Computed values

MgHg2S3 (Cm) by r2SCAN+rVV10+SOC => volume 24.3 Å³/atom
CuSr (R-3m) by DFT-r2SCAN => volume 31.3 Å³/atom
In6Ga2PtO8 (Fm-3m) by DFT-r2SCAN => volume 14.8 Å³/atom
lanthanum sesquiselenide (La2Se3) (R-3c) by DFT-PBEsol => volume 32.4 Å³/atom